First-principles data

Task: estimate the DFT-r2SCAN result for the (11-20) facet of hexagonal Au2SnBi intermetallic (space group P-6m2, #187) (4.5 Å thick film).
Answer: surface energy 0.48 J/m^2

Task: estimate the DFT-HSE06 result for the (010) facet of monoclinic BaPd2SnSb (barium palladium tin antimonide) (space group P21/m, #11) (4.7 Å thick film) (remark: doubtful: it includes the strain energy of another functional's geometry).
Answer: surface energy 0.70 J/m^2

Q: What does PET-OMat-S (machine-learned potential) give for the (100) facet of tetragonal Fe3S (iron sulfide) (space group I-4, #82) (8.9 Å thick film)?
A: The surface energy is 1.02 J/m^2.

Q: What does HISS give for the (010) facet of orthorhombic Ag2SnTe3 (silver tin telluride) (space group Fdd2, #43) (13.5 Å thick film) (remark: doubtful: it includes the strain energy of another functional's geometry)?
A: The surface energy is 0.32 J/m^2.

Task: estimate the DFT-PBEsol result for the (100) facet of tetragonal Hf2Ni2Au intermetallic (space group P4/mbm, #127) (6.9 Å thick film).
Answer: surface energy 2.27 J/m^2

Task: estimate the DFT-r2SCAN result for the (100) facet of tetragonal HfGeS (space group P4/nmm, #129) (7.2 Å thick film) (remark: doubtful: it includes the strain energy of another functional's geometry).
Answer: surface energy 1.18 J/m^2

Q: What does DFT-PBEsol give for the (11-20) facet of rhombohedral ScCu4P2 (scandium copper phosphide) (space group R-3m, #166) (3.9 Å thick film)?
A: The surface energy is 1.23 J/m^2.

Task: estimate the r2SCAN+SOC result for the (001) facet of tetragonal Ti5Se4 (titanium selenide) (space group I4/m, #87) (3.4 Å thick film) (remark: doubtful: it includes the strain energy of another functional's geometry).
Answer: surface energy 1.18 J/m^2

Q: What does DFT-PBEsol give for the (010) facet of orthorhombic SiC (space group Amm2, #38) (15.7 Å thick film)?
A: The surface energy is 2.34 J/m^2.
In the lab, SiC (phase not stated) shows a mean surface energy of 2.8 J/m² (ceramic).

Q: What does DFT-r2SCAN give for the (100) facet of tetragonal MoIr8 intermetallic (space group I4/mmm, #139) (16.3 Å thick film)?
A: The surface energy is 3.22 J/m^2.

Task: estimate the DFT-PBEsol result for the (100) surface of BaZnTiSe4 (space group P4/nbm) (4.1 Å film).
Answer: surface energy 0.25 J/m^2

Task: estimate the r2SCAN+SOC result for the (101) surface of PtPd2Al (space group I4/mcm) (11.1 Å film) (remark: doubtful: it includes the strain energy of another functional's geometry).
Answer: surface energy 1.62 J/m^2